Simulation summary

Q: What does DFT-r2SCAN give for chalcopyrite CuBSe2 (+1.5% biaxial strain in the (001) plane)?
A: The cell volume per atom is 17.1 Å³/atom.

Q: What does DFT-HSE06 give for trigonal Ir2Ni (space group No. 164) (+1% uniaxial strain along [11-20])?
A: The N(E) within ~0.2 eV of EF is 0.513 states/eV per atom, the spin polarization near the Fermi level is 9.63 %, the highest spin moment of any atom is 1.262 Bohr magnetons, the energy difference ΔE with respect to the unstrained lattice is 1.962 meV atom⁻¹ and the σ (uniaxial, tension positive) is 4.638 GPa.

Task: estimate the DFT-HSE06 result for CaIn2S3O (space group Cm).
Answer: theoretical electronic band gap 2.56 eV

Q: What does DFT-HSE06 give for orthorhombic Ga2Y2BN5 (space group No. 44)?
A: The cell volume per atom is 12.5 Å³/atom.

Task: estimate the PBE0 result for cubic LiTiPtIn (space group No. 216).
Answer: theoretical electronic band gap 2.01 eV

Task: estimate the PBEsol+DMFT result for cubic PtRu3 (space group No. 221) (on the lattice of PtCu3).
Answer: highest long-lived on-site d-electron moment in the paramagnetic (PM) phase 0.098 Bohr magnetons, instantaneous d-shell moment (maximum over sites) 1.552 Bohr magnetons and quasi-particle mass in units of the bare band mass 1.173

Q: What does WC give for Hf3TaO (space group Pm-3m)?
A: The E_form is -1.05 eV atom⁻¹.

Task: estimate the DFT-PBEsol result for orthorhombic Al3P2As (space group No. 44) (-1.6% biaxial strain in the (001) plane).
Answer: lowest optical phonon frequency at Γ (imaginary shown as negative) 101.4 cm^-1, κl,avg (300 K) 40.65 W m-1 K-1 and mean phonon thermal conductivity κph at 300 K, excluding phonon-isotope scattering 40.65 W m-1 K-1

Q: What does MACE-MPA-0 (machine-learned potential) give for tetragonal Ti2NiAu (space group No. 99)?
A: The lowest optical phonon frequency at Γ (imaginary shown as negative) is 114.2 cm^-1.

Q: What does vdW-DF-cx give for spinel CdIn2O4 (space group Fd-3m) (+1% uniaxial strain along [001]) (remark: without LO-TO splitting)?
A: The highest phonon wavenumber at q = 0 (without LO–TO splitting) is 583 cm^-1.

Q: What does DFT-r2SCAN give for InAlMo2O8 (space group P-3m1) (+1% biaxial strain in the (0001) plane)?
A: The cell volume per atom is 16.3 Å³/atom.

Task: estimate the PBEsol on HSE06 bands + SOC result for SrMgAsH (space group P3m1).
Answer: 300 K electron mobility averaged over x, y and z 89.36 cm²/(V s), electron mobility perpendicular to the c axis at 300 K 104.1 cm²/(V s), μn (∥ c, T = 300 K) 59.80 cm²/(V s), hole mobility μh at 300 K (averaged over directions) 65.62 cm²/(V s), basal-plane hole mobility at 300 K 74.09 cm²/(V s) and hole mobility along the c axis at 300 K 48.67 cm²/(V s)

Q: What does DFT-r2SCAN give for tetragonal Zr4W (space group No. 87)?
A: The E_form is 0.08 eV atom⁻¹.

Task: estimate the DFT-HSE06 result for orthorhombic W3VSi4 (space group No. 47).
Answer: N(E) within ~0.2 eV of EF 0.459 states/eV per atom

Q: What does DFT-HSE06 give for orthorhombic Ti5Sn (space group No. 65)?
A: The N(E) within ~0.2 eV of EF is 0.660 states/eV per atom.

Task: estimate the DFT-PBEsol result for rhombohedral Mg3Ga2O6 (space group No. 160) (-2.4% biaxial strain in the (0001) plane, other dimensions held).
Answer: lowest optical phonon frequency at Γ (imaginary shown as negative) 57.42 cm^-1, mean electronic dielectric constant ε∞ 3.554, directionally averaged long-wavelength refractive index 1.885 and double refraction (ne − no) -0.046

Task: estimate the r2SCAN+SOC result for monoclinic Cu2ZnSnSe3Te (space group No. 8) (+1.2% biaxial strain in the (001) plane).
Answer: N(E) within ~0.2 eV of EF 0.041 states/eV per atom

Q: What does MACE-MPA-0 (machine-learned potential) give for Co4CuAgAl2 (space group Cmmm)?
A: The θD from elastic constants is 353.9 K.

Q: What does PBE0 give for Sn6Si3Ge (space group R3m) (at 4.5 GPa)?
A: The theoretical electronic band gap is 0.94 eV.

Task: estimate the SevenNet-l3i5 (machine-learned potential) result for tetragonal MoO2 (+1.2% shear strain between [110] and [001]).
Answer: lowest optical phonon frequency at Γ (imaginary shown as negative) 123.6 cm^-1

Q: What does DFT-r2SCAN give for Cs2SnBrI3 (space group Immm) (remark: without LO-TO splitting)?
A: The highest phonon wavenumber at q = 0 (without LO–TO splitting) is 88 cm^-1.

Q: What does DFT-r2SCAN give for Mg4IrPtSi2 (space group P-6m2)?
A: The N(E) within ~0.2 eV of EF is 0.150 states/eV per atom.

Q: What does DFT-r2SCAN give for tetragonal BaCa2LaAu (space group No. 123)?
A: The N(E) within ~0.2 eV of EF is 1.009 states/eV per atom, the isotropically averaged Drude plasma energy is 2.529 eV, the ωp (basal plane) is 2.337 eV, the c-axis unscreened plasma energy is 2.875 eV, the ρ0λ averaged over transport directions is 24.21 10⁻¹⁶ Ω m² and the ρλ perpendicular to the c-axis is 27.73 10⁻¹⁶ Ω m².

Task: estimate the LAK result for cubic NaCdCl3 (space group No. 221).
Answer: cell volume per atom 28.5 Å³/atom